Crystal  System  Theory  Remark  Result
amorphous InGaZnO4 quenched at 270 K/ps  O atom (bonded to 1 In, 1 Ga and 1 Zn; 3.48 Å from the defect) at an O vacancy holding one H (charge -1; as H on metal; the missing O was bonded to 2 In and 1 Ga; nearest metals Zn at 1.7 Å, In at 2.0 Å, In at 2.5 Å, Zn at 3.0 Å and Ga at 3.5 Å)  HSE06 on r²SCAN geometries  such values missed their lab check; a learned potential made the glass; it may ionize in a larger cell; metals trap two of the electrons, and in HSE06 such forms are almost never as stable as charge +1; the sign means little, as η is near 1  ¹⁷O quadrupolar coupling constant C_Q 3.87 MHz
amorphous In-Ga-Zn-O (In:Ga:Zn = 3:1:2)  O atom (bonded to 1 In, 1 Ga and 1 Zn; 2.91 Å from the defect) at an O vacancy holding one H (charge -1; as H on metal; the missing O was bonded to 2 In, 1 Ga and 1 Zn; nearest metals Ga at 1.9 Å, Zn at 1.9 Å, In at 2.1 Å, In at 2.3 Å and In at 3.7 Å)  DFT (r2SCAN)  such values missed their lab check; a learned potential made the glass; metals trap two of the electrons, and in HSE06 such forms are almost never as stable as charge +1  ¹⁷O quadrupolar coupling constant C_Q 4.48 MHz; electric field gradient asymmetry parameter 0.10